1. Ta4Nb4CoRu (Cmmm, #65): vdW-DF-C09 magnetic moment 0.03 μB/atom
2. MnZn2CoSe4 (P-42m, #111): PBEsol (remark: doubtful) magnetic moment 0.25 μB/atom
3. B19 TiAu, +1.5% equibiaxial strain in (001): r2SCAN+SOC magnetic moment 0.59 μB/atom
4. Mn2SnSe4 (Cmmm, #65): PBEsol magnetic moment 0.00 μB/atom
5. Ta6Cr2MoCo3 (Immm, #71): r2SCAN magnetic moment 0.27 μB/atom
6. 1T-vanadium diselenide (P-3m1, #164), +1% [0001] uniaxial strain: MGGAC magnetic moment 0.36 μB/atom
7. Gd3ScC (Pm-3m, #221): TM magnetic moment 4.67 μB/atom
8. Al3VO4Cl4 (Fmm2, #42), constrained to the Sc3VO4Cl4 lattice: LDA+U magnetic moment 0.17 μB/atom
9. Ba2VO4 (I4/mmm, #139): r2SCAN magnetic moment 0.14 μB/atom
10. Ba2LaRuO6 (R-3, #148), +2% [11-20] uniaxial strain: WC (remark: not the ground state) magnetic moment 0.30 μB/atom
11. TaFe4Pd (F-43m): r2SCAN magnetic moment 1.52 μB/atom
12. TiSTe (P-6m2, #187): v2-sregTM magnetic moment 0.02 μB/atom